DFT results

the CoCu (100) surface in C2/m (slab thickness = 10.1 Å) was studied in PET-OMat-S (machine-learned potential), where its surface energy equals 1.7 J/m².

Within PBEsol, the Ti₂V₂CN (100) surface in C2/m (slab thickness = 10.2 Å) is found to have a surface energy of 2.7 J/m².

Within PBEsol, the Ag₃CuSn₂ (010) surface in Immm (slab thickness = 8.4 Å) is found to have a surface energy of 0.9 J/m².

Within LDA, the Fe₂PtNi (110) surface in Pmmm (slab thickness = 6.3 Å) (remark: doubtful: it includes the strain energy of another functional's geometry) is found to have a surface energy of 2.4 J/m².

Within vdW-DF-C09, the InGaO₃ (0001) surface in R-3 (slab thickness = 9.4 Å) (remark: doubtful: it includes the strain energy of another functional's geometry) is found to have a surface energy of 1.4 J/m².

Within PBE, the VSiC₂ (11-20) surface in R3m (slab thickness = 6.2 Å) (remark: doubtful: it includes the strain energy of another functional's geometry) is found to have a surface energy of 2.2 J/m².

Within r²SCAN, the GaAl₂P₃ (100) surface in Imm2 (slab thickness = 3.9 Å) (remark: doubtful: it includes the strain energy of another functional's geometry) is found to have a surface energy of 0.8 J/m².

Within WC, the ordered Ta₀.₅Nb₀.₅P (010) surface in Pc (slab thickness = 14.1 Å) (remark: doubtful: it includes the strain energy of another functional's geometry) is found to have a surface energy of 2.6 J/m².

the KTiSe₂ (11-20) surface in R3m (slab thickness = 7.5 Å) was studied in PBEsol, where its surface energy equals 0.3 J/m².

the WSiC₂ (11-20) surface in R3m (slab thickness = 7.8 Å) was studied in PBEsol (remark: doubtful: it includes the strain energy of another functional's geometry), where its surface energy equals 2.2 J/m².

The (001) face of tantalum hemicarbide (Ta₂C) in Pbcn (slab thickness = 10.7 Å) was studied in RPBE (remark: doubtful: it includes the strain energy of another functional's geometry), where its surface energy equals 3.4 J/m².

the θ-tantalum mononitride (11-20) surface (slab thickness = 7.4 Å) was studied in PBE, where its surface energy equals 3.1 J/m².

The (110) face of silver indium telluride (AgInTe₂) in I-42d (slab thickness = 9.1 Å) was studied in PBEsol, where its surface energy equals 0.3 J/m².

The (110) surface of Pb2SnSe2Te in I4/mmm (6.1 Å film) was studied in LDA, where its surface energy equals 0.3 J/m².

The (101) face of dinickel boride (Ni₂B) in I4/mcm (slab thickness = 4.9 Å) was studied in MACE-MPA-0 (machine-learned potential), where its surface energy equals 2.6 J/m².

The (110) surface of zinc-blende ZnSe in F-43m (8.0 Å film) was studied in LDA (remark: doubtful: it includes the strain energy of another functional's geometry), where its surface energy equals 0.5 J/m². In the lab, the (110) surface of ZnSe (F-43m) shows a surface energy of 0.6 J/m² ((110) face, fracture energy, fracture experiments).

Within MACE-MPA-0 (machine-learned potential), the MnZnO₂ (11-20) surface in P-6m2 (slab thickness = 5.3 Å) (remark: not the ground state) is found to have a surface energy of 0.9 J/m².

Within PW91, the InGaNSb (11-20) surface in R3m (slab thickness = 5.8 Å) is found to have a surface energy of 0.4 J/m².

the RuNiAl₂ (110) surface in P4/mmm (slab thickness = 4.2 Å) was studied in SevenNet-0 (machine-learned potential), where its surface energy equals 1.7 J/m².

the HfPdSi (001) surface in Pnma (slab thickness = 3.8 Å) was studied in PET-MAD-S 1.6 (machine-learned potential), where its surface energy equals 2.3 J/m².

the CaZn₂Sb₂ (10-11) surface in P-3m1 (slab thickness = 3.5 Å) was studied in SevenNet-l3i5 (machine-learned potential), where its surface energy equals 0.4 J/m².

The (111) face of lithium antimonide (Li₃Sb) in Pm-3m (slab thickness = 4.7 Å) was studied in MACE-MPA-0 (machine-learned potential), where its surface energy equals 0.4 J/m².

the beta-tin-type indium(III) antimonide (100) surface in I-4m2 (slab thickness = 17.4 Å) was studied in PBE (remark: doubtful: it includes the strain energy of another functional's geometry), where its surface energy equals 0.3 J/m².

Within vdW-DF, the L12 Fe₃Pd (111) surface (slab thickness = 4.2 Å) (remark: doubtful: it includes the strain energy of another functional's geometry) is found to have a surface energy of 1.8 J/m².